rev-vdW-DF2 predicts that an ordered monolayer of C6H6O (R-OH → RO* + ½ H2, R = phenyl) on clean Ni(111) single-crystal surface (4.81 molecules/nm², 2 per cell) (remark: not checked against measurements) has a SAM formation energy per molecule vs the unfunctionalized surface and gas-phase precursor (negative if exothermic) of -0.81 eV, an areal reaction energy ΔE/A (uncoated surface and gas as reference, ΔE < 0 favorable) of -3.9 eV/nm² and a φ (uncoated substrate) of 5.37 eV.

BEEF-vdW on rev-vdW-DF2 geometries predicts that an ordered monolayer of the thiol C11H24S (R-SH → RS* + H*, R = undecyl, H* on a surface anion) on bare (101̄0)-oriented AlN surface (3.24 molecules/nm², 1 per cell) (remark: not checked against measurements) has a SAM formation energy per molecule vs the unfunctionalized surface and gas-phase precursor (negative if exothermic) of -3.57 eV.

rev-vdW-DF2 predicts that an ordered monolayer of the phosphonic acid C8H19O3P (R-PO(OH)2 → RPO3H* + H*, R = octyl, H* on a surface anion) on bare tetragonal SrTiO3(001), SrO-ended (2.2 molecules/nm², 2 per cell) (remark: not checked against measurements; protons moved, so the layer isn't quite the equation's product; includes a rearrangement of the surface) has a SAM formation energy per molecule vs the unfunctionalized surface and gas-phase precursor (negative if exothermic) of -3.91 eV and an areal reaction energy ΔE/A (uncoated surface and gas as reference, ΔE < 0 favorable) of -8.6 eV/nm².

BEEF-vdW on rev-vdW-DF2 geometries gives an ordered monolayer of the aminosilane C8H21NSi (O-H* + R-SiMe2(NMe2) → O-SiMe2R* + HNMe2, R = butyl) on hydroxylated α-Al2O3(1-102), with 4.1 terminal OH and 4.1 bridging OH per nm² (2.05 molecules per nm², 1 per cell) (remark: not checked against measurements) a SAM formation energy per molecule vs the unfunctionalized surface and gas-phase precursor (negative if exothermic) of -1.18 eV.

optB88-vdW on rev-vdW-DF2 geometries predicts that an ordered monolayer of the thiol C11H24OS (R-SH → RS* + H*, R = 11-hydroxyundecyl, H* on a surface anion) on adsorbate-free rutile-type TiO₂(110) (5.23 molecules/nm², 2 per cell) (remark: not checked against measurements; sensitive to the slab's thickness; not every molecule is bonded to the surface; protons moved, so the layer isn't quite the equation's product) has a SAM formation energy per molecule vs the unfunctionalized surface and gas-phase precursor (negative if exothermic) of -2.04 eV.

r²SCAN+rVV10 on rev-vdW-DF2 geometries predicts that an ordered monolayer of the thiol C18H38S (R-SH → RS* + ½ H2, R = octadecyl) on clean Ru(0001) single-crystal surface (4.54 molecules/nm², 2 per cell) (remark: not checked against measurements) has a SAM formation energy per molecule vs the unfunctionalized surface and gas-phase precursor (negative if exothermic) of -3.82 eV and a φ (uncoated substrate) of 5.16 eV.

r²SCAN+rVV10 on rev-vdW-DF2 geometries predicts that an ordered monolayer of the amine C10H6F17N (R-NH2 → RNH2*, R = 1H,1H,2H,2H-perfluorodecyl) on clean Cu(110) single-crystal surface (2.79 molecules/nm², 1 per cell) (remark: not checked against measurements; a thicker slab binds a little more weakly) has a SAM formation energy per molecule vs the unfunctionalized surface and gas-phase precursor (negative if exothermic) of -1.93 eV.

r²SCAN+rVV10 on rev-vdW-DF2 geometries predicts that an ordered monolayer of the carboxylic acid C3H6O2 (R-COOH → RCOO* + H*, R = ethyl, H* on a surface anion) on bare GaN(10-10) (2.43 molecules per nm², 2 per cell) (remark: not checked against measurements) has a SAM formation energy per molecule vs the unfunctionalized surface and gas-phase precursor (negative if exothermic) of -3.84 eV.